| Crystal | Symmetry | Theory | net magnetic moment μ [μB/atom] |
|---|---|---|---|
| calcium molybdenum oxide Ca9Mo2O9 | I4/mmm, no. 139 | DFT-r2SCAN | 0.00 |